According to HSE06-D3(BJ)//r2SCAN+rVV10, the reaction MoF6 → MoF5* + F* at a full inhibitor layer of ethanol (bound by EtOH + OH* → C2H5O* + H2O; 3.4 per nm²), less one molecule per cell, on amorphous SiO2 with 4.1 OH per nm² (1.45 nm² cell) (remark: not checked against measurements; one patch of a glass that a learned potential made; the slab has a lower form) has a transition-state energy relative to the separated reactants of 0.64 eV and a barrier height measured from the adsorbed state of 1.01 eV.